We ran r2SCAN+rVV10 on the reaction Al-O + CH3OH → Al-OCH3 + H-O of one molecule with one Al-O bond in amorphous LaAlO₃ network (one 1.72 Å bond selected for a low-lying TS, attacked Al [4 O], leaving O [1 Al, 2 La], angles 103°, 143° to the bond, product) (remark: a learned potential made the glass; other bonds change too; the attacked bond doesn't fully break) and found that its interatomic distance from the attacked Al center to the leaving-group O is 1.86 Å, its distance of the molecule's oxygen atom from the attacked aluminum atom is 1.88 Å, its d(O_molecule–H_transferred) is 3.37 Å and its distance between the leaving-group oxygen and the transferring hydrogen is 0.97 Å.
We ran r2SCAN+rVV10 on the reaction Al-O + NH3 → Al-NH2 + H-O of one molecule with one Al-O bond in amorphous Al₃O₃N network (at one 1.77 Å bond picked as typical, with the attacked Al bonded to 3 O and 1 N, and the leaving O to 3 Al at angles of 112° and 114° to the bond, with the molecule beside it, before it reacts) (remark: a learned potential made the glass; other bonds change too) and found that its interatomic distance from the attacked Al center to the leaving-group O is 1.78 Å, its distance of the molecule's nitrogen atom from the attacked aluminum atom is 2.86 Å, its d(N_molecule–H_transferred) is 1.03 Å and its distance between the leaving-group oxygen and the transferring hydrogen is 2.38 Å.